First-principles data

* Pd2AuAgSn4 in No. 10: HISS density of states within about 0.4 eV of the Fermi level 0.285 states/eV per atom
* CaPb2Te3 in No. 71, (010) face, 12.8 Å film: HSE12 electron affinity 2.86 eV
* CV2 in P-3m1: SCAN computed band gap 0.00 eV; vs measured: VC0.5 (alloy, orthorhombic, Pbcn): band gap = 0 eV (a metal, no gap)
* RhCo4 in No. 139, (110) face, 5.4 Å film: DFT-HSE06 (remark: doubtful: the cells may be in different spin or electronic states, so their differences needn't come from the stated change) work function 4.36 eV